Computed values

- Na3Ir4Si4 (I4/mmm, #139): r2SCAN meta-GGA net magnetic moment 0.00 μB/atom
- TlRhGeSeS3 (R-3, #148): r2SCAN meta-GGA net magnetic moment 0.00 μB/atom
- Ag32IrO16N15S8 (P1): r2SCANh net magnetic moment 0.00 μB/atom
- Mn9Al (R-3m): r2SCAN meta-GGA net magnetic moment 0.37 μB/atom
- luzonite Ga3AlAs4: r2SCAN meta-GGA net magnetic moment 0.00 μB/atom
- AgGaGe2O6 (C2/c, #15): r2SCAN meta-GGA net magnetic moment 0.00 μB/atom
- ScGeTe3 (P-31m): r2SCAN+rVV10 net magnetic moment 0.00 μB/atom
- MgZn2O3 (P21/c): r2SCAN meta-GGA net magnetic moment 0.00 μB/atom
- K2Li2SrNiAs2S2 (Pmma): r2SCAN meta-GGA net magnetic moment 0.00 μB/atom
- Ti2GeO6 (Fddd): HSE06 hybrid DFT net magnetic moment 0.00 μB/atom
- Cu2MgSiS4 (I-42m, #121): r2SCAN+rVV10 net magnetic moment 0.00 μB/atom
- manganese(II) thiocyanate (C2/m, #12): r2SCAN+rVV10 net magnetic moment 0.00 μB/atom
- GdAg8CuHg14B8Se32 (P-4, #81): r2SCAN+rVV10 (remark: the magnetic order is undecided) net magnetic moment 0.11 μB/atom
- Zr8O3N6 (R-3m): r2SCAN meta-GGA net magnetic moment 0.00 μB/atom
- Sn3GeO8 (Immm, #71): r2SCAN meta-GGA net magnetic moment 0.00 μB/atom
- Ba2CdSnO5 (Ima2, #46): r2SCAN meta-GGA net magnetic moment 0.00 μB/atom